Simulation summary

DFT-r2SCAN run on thorium oxyselenide in P4/nmm finished: mean longitudinal polar phonon = 42 meV